Simulation summary

r²SCAN+rVV10 predicts that ordered Mg₀.₂₅Zn₀.₇₅O [#221] (remark: doubtful: it includes the strain energy of another functional's geometry) has an alloy formation enthalpy from the Fm3̄m parent compounds MgO and ZnO of -2.164 meV/atom.
LDA (VWN) gives ordered Mg₀.₇₅Zn₀.₂₅O [#221] (remark: doubtful: it includes the strain energy of another functional's geometry) an alloy formation enthalpy from the Fm3̄m parent compounds MgO and ZnO of -6.306 meV/atom.